Calculated properties

Mg₃HgSTe₃ in No. 25, -0.5% strain applied along the [100] axis by PBE0+D3(BJ)-ATM → calculated bandgap energy 2.62 eV
zinc telluride, biaxial ε_∥ = +1.5%, (110) plane by HSE06@PBE → calculated bandgap energy 2.00 eV [experiment: unstrained ZnTe (cubic, F-43m): band gap = 2.26 eV (300 K)]
MgZnGe₂O₆ in No. 146 by DFT-HSE06 → calculated bandgap energy 4.90 eV
LaLuAl₂O₆ in No. 121 by DFT-PBEsol → calculated bandgap energy 3.78 eV
Zr₂Sn₂TeS₃Se₄, 2D sheet by HSE06@PBE → calculated bandgap energy 0.66 eV
lithium yttrium fluoride in No. 166 by WC → calculated bandgap energy 6.76 eV [experiment: LiYF4 (I41/a): band gap = 10.48 eV]
Ge₃Si₇ in No. 8, +1.5% [001]/[010] shear strain by optB86b-vdW → calculated bandgap energy 0.43 eV [experiment: Si0.70Ge0.30 (alloy, amorphous): optical gap = 1.5 eV (film, hydrogenated amorphous alloy)]
GeSi₂O₆ in No. 5, -1% strain applied along the [001] axis by HSE06@PBE → calculated bandgap energy 6.68 eV